Computed values

According to LAK on r²SCAN geometries, an O atom (bonded to 1 In and 3 Zn at 1.96 to 2.22 Å) in amorphous InGaZnO4 (cooled at 270 K/ps) (defect-free, quenched sample 6) (remark: such values missed their lab check; a learned potential made the glass; the sign means little, as η is near 1) has a ¹⁷O quadrupolar coupling constant C_Q of -3.24 MHz.
At the r²SCAN with semicore states level, an O atom (bonded to 1 Ga and 3 Zn at 1.87 to 2.25 Å) in In-Ga-Zn oxide (amorphous, 1:3:6 metal atomic ratio) (quenched structure 2, no defects) (remark: such values missed their lab check; a learned potential made the glass) shows a ¹⁷O quadrupolar coupling constant C_Q of 3.43 MHz.
At the r²SCAN level, an O atom (bonded to 3 Ga and 1 Zn; to 2 Ga and 1 Zn without the defect; 3.12 Å from the defect) at interstitial H (charge -1; as a hydroxyl; nearest metals Ga at 2.3 Å, Ga at 2.8 Å, In at 2.9 Å, Zn at 2.9 Å and In at 3.3 Å) in In-Ga-Zn oxide (amorphous, 2:2:1 metal atomic ratio) (remark: such values missed their lab check; a learned potential made the glass; metals trap two of the electrons, and in HSE06 such forms are almost never as stable as charge +1; includes a lasting rearrangement of the glass) shows a ¹⁷O quadrupolar coupling constant C_Q of 3.81 MHz and an asymmetry parameter η of the electric field gradient tensor of 0.27.
At the r²SCAN level, an O atom (bonded to 1 In and 2 Ga at 1.81 to 2.21 Å) in amorphous indium-gallium oxide (1:5 In:Ga) (quenched structure 2, no defects) (remark: such values missed their lab check; a learned potential made the glass) shows a ¹⁷O quadrupolar coupling constant C_Q of 4.30 MHz and an asymmetry parameter η of the electric field gradient tensor of 0.71.
At the LAK on r²SCAN geometries level, an O atom (bonded to 1 In and 3 Zn at 1.89 to 2.48 Å) in In-Ga-Zn oxide (amorphous, 1:1:4 metal atomic ratio) (quenched structure 4, no defects) (remark: such values missed their lab check; a learned potential made the glass) shows a ¹⁷O quadrupolar coupling constant C_Q of 3.53 MHz.
At the HSE06 on r²SCAN geometries level, an O atom (bonded to 3 Ga; 2.68 Å from the defect) at interstitial H (charge -1; as H on metal; nearest metals Ga at 1.5 Å, Ga at 2.9 Å, Ga at 2.9 Å, Ga at 3.0 Å and Ga at 3.0 Å) in glassy Ga2O3 (remark: such values missed their lab check; a learned potential made the glass; usually not the lowest form at this charge; includes a lasting rearrangement of the glass) shows a ¹⁷O quadrupolar coupling constant C_Q of 5.80 MHz.
According to r²SCAN, an O atom (bonded to 1 Ga and 3 Zn; 2.85 Å from the defect) (the lower in coupling of 2 such) at an O vacancy holding two H (charge +2; as one H on metal and a hydroxyl; the missing O was bonded to 2 Ga and 1 Zn; nearest metals Ga at 1.8 Å, Ga at 1.9 Å, Zn at 2.3 Å, Zn at 2.7 Å and Zn at 3.6 Å) in amorphous gallium-zinc oxide (1:2 Ga:Zn) (remark: such values missed their lab check; a learned potential made the glass) has a ¹⁷O quadrupolar coupling constant C_Q of -2.65 MHz and an asymmetry parameter η of the electric field gradient tensor of 0.58.
At the r²SCAN level, an O atom (bonded to 1 In, 1 Ga and 1 Zn at 1.92 to 2.08 Å) in In-Ga-Zn oxide (amorphous, 2:1:1 metal atomic ratio) (quenched structure 3, no defects) (remark: such values missed their lab check; a learned potential made the glass) shows a ¹⁷O quadrupolar coupling constant C_Q of 4.43 MHz and an asymmetry parameter η of the electric field gradient tensor of 0.19.
At the LAK on r²SCAN geometries level, an O atom (bonded to 4 In; 3.07 Å from the defect) at an O vacancy holding two H (charge 0; as two H on metals; the missing O was bonded to 4 In; nearest metals In at 2.1 Å, In at 2.2 Å, In at 2.7 Å, In at 3.0 Å and In at 3.5 Å) in amorphous In-Zn oxide (In:Zn = 2:1) (remark: such values missed their lab check; a learned potential made the glass; the structure isn't a minimum in HSE06) shows a ¹⁷O quadrupolar coupling constant C_Q of -2.20 MHz.
According to r²SCAN, an O atom (bonded to 2 In and 1 Ga; 3.25 Å from the defect) at an O vacancy holding one H (charge +1; as H on metal; the missing O was bonded to 2 In, 1 Ga and 1 Zn; nearest metals Zn at 1.9 Å, In at 2.2 Å, Ga at 2.4 Å, In at 2.6 Å and Zn at 3.1 Å) in amorphous In-Ga-Zn oxide (In:Ga:Zn = 2:1:2) (remark: such values missed their lab check; a learned potential made the glass) has a ¹⁷O quadrupolar coupling constant C_Q of 5.26 MHz and an asymmetry parameter η of the electric field gradient tensor of 0.59.
At the HSE06 on r²SCAN geometries level, an O atom (bonded to 2 In and 2 Ga; to 1 In and 2 Ga without the defect; 3.48 Å from the defect) at interstitial H (charge -1; as a hydroxyl; nearest metals Ga at 2.3 Å, In at 2.6 Å, Ga at 2.7 Å, In at 3.0 Å and Ga at 3.5 Å) in amorphous In-Ga oxide (In:Ga = 2:1) (remark: such values missed their lab check; a learned potential made the glass; it may ionize in a larger cell; metals trap two of the electrons, and in HSE06 such forms are almost never as stable as charge +1; includes a lasting rearrangement of the glass; the sign means little, as η is near 1) shows a ¹⁷O quadrupolar coupling constant C_Q of 3.09 MHz.
According to LAK on r²SCAN geometries, an O atom (bonded to 1 Ga and 2 Zn at 1.82 to 2.07 Å) in In-Ga-Zn oxide (amorphous, 1:3:2 metal atomic ratio) (quenched structure 4, no defects) (remark: such values missed their lab check; a learned potential made the glass) has a ¹⁷O quadrupolar coupling constant C_Q of -2.71 MHz.
At the HSE06 on r²SCAN geometries level, an O atom (bonded to 1 In, 1 Ga and 2 Zn; 3.42 Å from the defect) at interstitial H (charge -1; as H on metal; nearest metals Zn at 1.5 Å, Ga at 2.1 Å, In at 3.3 Å, Zn at 3.4 Å and Ga at 3.5 Å) in In-Ga-Zn oxide (amorphous, 1:2:1 metal atomic ratio) (remark: such values missed their lab check; a learned potential made the glass; usually not the lowest form at this charge; includes a lasting rearrangement of the glass) shows a ¹⁷O quadrupolar coupling constant C_Q of 3.06 MHz.
According to HSE06 on r²SCAN geometries, an O atom (bonded to 3 In; 3.75 Å from the defect) at interstitial H (charge -1; as H on metal; nearest metals In at 1.8 Å, In at 2.3 Å, In at 2.5 Å, In at 2.5 Å and In at 3.2 Å) in glassy In2O3 (remark: such values missed their lab check; a learned potential made the glass; usually not the lowest form at this charge) has a ¹⁷O quadrupolar coupling constant C_Q of 4.55 MHz.
At the HSE06 on r²SCAN geometries level, an O atom (bonded to 2 In and 2 Zn; 2.58 Å from the defect) at an O vacancy (charge +2; the missing O was bonded to 2 In and 1 Zn; nearest metals Zn at 2.2 Å, In at 2.3 Å, In at 2.7 Å, Zn at 3.2 Å and In at 3.3 Å) in In-Ga-Zn oxide (amorphous, 5:1:3 metal atomic ratio) (remark: such values missed their lab check; a learned potential made the glass) shows a ¹⁷O quadrupolar coupling constant C_Q of 3.76 MHz.
At the r²SCAN with semicore states level, an O atom (bonded to 2 In and 1 Ga at 1.82 to 2.15 Å) in amorphous In-Ga oxide (In:Ga = 3:1) (defect-free, quenched sample 1) (remark: such values missed their lab check; a learned potential made the glass; the sign means little, as η is near 1) shows a ¹⁷O quadrupolar coupling constant C_Q of -4.32 MHz.
At the HSE06 on r²SCAN geometries level, an O atom (bonded to 1 In, 2 Ga and 1 Zn; 3.21 Å from the defect) at interstitial H (charge -1; as H on metal; nearest metals Zn at 1.6 Å, Ga at 1.8 Å, Ga at 2.7 Å, Ga at 3.4 Å and Ga at 3.4 Å) in In-Ga-Zn oxide (amorphous, 1:4:1 metal atomic ratio) (remark: such values missed their lab check; a learned potential made the glass; usually not the lowest form at this charge) shows a ¹⁷O quadrupolar coupling constant C_Q of 3.11 MHz.
According to HSE06 on r²SCAN geometries, an O atom (bonded to 1 In and 3 Zn; 3.27 Å from the defect) at an O vacancy (charge +2; the missing O was bonded to 2 In and 2 Zn; nearest metals Zn at 2.1 Å, In at 2.3 Å, In at 2.5 Å, Zn at 3.0 Å and Zn at 3.1 Å) in amorphous indium-zinc oxide (1:1 In:Zn) (remark: such values missed their lab check; a learned potential made the glass) has a ¹⁷O quadrupolar coupling constant C_Q of 3.19 MHz.
According to LAK on r²SCAN geometries, an O atom (bonded to 3 In and 1 Zn; 3.79 Å from the defect) at an O vacancy holding one H (charge -1; as H on metal; the missing O was bonded to 2 In, 1 Ga and 1 Zn; nearest metals Zn at 1.8 Å, In at 1.8 Å, Zn at 2.5 Å, In at 2.7 Å and In at 3.5 Å) in amorphous In-Ga-Zn oxide (In:Ga:Zn = 4:1:1) (remark: such values missed their lab check; a learned potential made the glass; it may ionize in a larger cell; metals trap two of the electrons, and in HSE06 such forms are almost never as stable as charge +1; the sign means little, as η is near 1) has a ¹⁷O quadrupolar coupling constant C_Q of 2.63 MHz.
According to LAK on r²SCAN geometries, an O atom (bonded to 3 In and 1 Ga; 2.82 Å from the defect) at an O vacancy holding one H (charge -1; as H on metal; the missing O was bonded to 1 In and 2 Ga; nearest metals Ga at 1.9 Å, Ga at 2.1 Å, In at 2.2 Å, In at 3.5 Å and Ga at 3.7 Å) in amorphous indium-gallium oxide (1:1 In:Ga) (remark: such values missed their lab check; a learned potential made the glass; metals trap two of the electrons, and in HSE06 such forms are almost never as stable as charge +1) has a ¹⁷O quadrupolar coupling constant C_Q of 2.77 MHz.
At the HSE06 on r²SCAN geometries level, an O atom (bonded to 2 Ga and 1 Zn; 3.33 Å from the defect) at an O vacancy (charge +2; the missing O was bonded to 2 In and 1 Ga; nearest metals Ga at 1.9 Å, In at 2.2 Å, In at 2.2 Å, In at 3.4 Å and In at 3.8 Å) in amorphous In-Ga-Zn oxide (In:Ga:Zn = 3:1:1) (remark: such values missed their lab check; a learned potential made the glass; includes a lasting rearrangement of the glass) shows a ¹⁷O quadrupolar coupling constant C_Q of 4.42 MHz.
According to r²SCAN, an O atom (bonded to 3 In and 1 Zn at 1.89 to 2.21 Å) in In-Ga-Zn oxide (amorphous, 10:1:1 metal atomic ratio) (quenched structure 4, no defects) (remark: such values missed their lab check; a learned potential made the glass) has a ¹⁷O quadrupolar coupling constant C_Q of -0.56 MHz and an asymmetry parameter η of the electric field gradient tensor of 0.50.
According to HSE06 on r²SCAN geometries, an O atom (bonded to 1 In, 1 Ga and 1 Zn at 1.81 to 2.22 Å) in In-Ga-Zn oxide (amorphous, 3:1:2 metal atomic ratio) (quenched structure 5, no defects) (remark: such values missed their lab check; a learned potential made the glass; the sign means little, as η is near 1) has a ¹⁷O quadrupolar coupling constant C_Q of -3.74 MHz.
At the LAK on r²SCAN geometries level, an O atom (of a hydroxyl; neighbours In at 2.26 Å (which has 6 O), In at 2.32 Å (5 O), In at 2.41 Å (6 O); H at 0.990 Å; 0.99 Å from the defect) at interstitial H (charge +1; as a hydroxyl; nearest metals In at 2.6 Å, In at 2.7 Å, In at 2.9 Å, In at 3.0 Å and In at 3.2 Å) in amorphous indium-zinc oxide (5:1 In:Zn) (remark: such values missed their lab check; a learned potential made the glass; the sign means little, as η is near 1) shows a ¹⁷O quadrupolar coupling constant C_Q of -4.91 MHz and an asymmetry parameter η of the electric field gradient tensor of 0.82.